First-principles data

Within HSE06, the (110) chalcopyrite-ordered In₀.₅Ga₀.₅As surface (8.3 Å film) is found to have a computed smallest direct gap of 1.673 eV. When bulk In0.5Ga0.5As (alloy, F-43m) is measured, the band gap is 0.75 eV.
The (100) surface of Cu2HfS3 (P21/m) (6.0 Å film) was studied in HSE06, where its computed smallest direct gap equals 1.742 eV.
Within HSEsol, the (11-20) Cl2 I1 Na1 surface (P6₃/mmc, hexagonal) (10.9 Å film) is found to have a computed smallest direct gap of 2.713 eV.
A sheet of SbS2 (C2/m) (4 layers) was studied in TM, where its computed smallest direct gap equals 1.156 eV.
Within HSE06, Bi1 Cu1 F2 S1 (Cmcm, orthorhombic) is found to have a computed smallest direct gap of 3.354 eV.
Within HISS+SOC, TlPbBr3 (Cmcm) is found to have a computed smallest direct gap of 3.084 eV.
the (11-20) Au1 Rb1 Te1 surface (P6₃/mmc, hexagonal) (4.7 Å film) was studied in HSE12s, where its computed smallest direct gap equals 2.045 eV.
Within rVV10, Li2HfCl6 (R-3) is found to have a computed smallest direct gap of 4.014 eV.
Within PBEsol, the (11-20) Bi1 H1 Sr1 Zn1 surface (P3m1, trigonal) (6.7 Å film) is found to have a computed smallest direct gap of 1.190 eV.
the (11-20) ordered SnS₀.₂Te₀.₈ surface (R-3m, rhombohedral) (6.6 Å film) was studied in r2SCAN, where its computed smallest direct gap equals 0.372 eV.
Within HSEsol, the (001) surface of BaSiSe3 (C2/m) (21.3 Å film) is found to have a computed smallest direct gap of 3.110 eV.
Within HISS, the (110) C2 Cu1 Na1 surface (P4/mmm, tetragonal) (7.9 Å film) is found to have a computed smallest direct gap of 2.936 eV.